First-principles data

Zn$_2$PbSiAs$_4$ in I$\bar{4}$, temperature: 900, bands: hse06 by Boltzmann transport at a constant relaxation time (r2SCAN's bands fitted to HSE06's, with spin-orbit coupling) → thermopower of the undoped material at 900 K -173 μV K⁻¹
PbSb2Te4 in R-3m, temperature: 900 by a constant relaxation time in r2SCAN with spin-orbit coupling → thermopower of the undoped material at 900 K 16 μV K⁻¹